Simulation summary

[HISS] IrO₄W (I4₁md, tetragonal) (remark: doubtful: the cell and its end members may not have kept one structure): mixing energy relative to IrO₂ and WO₂ in the P42/mnm structure = -227.9 meV atom⁻¹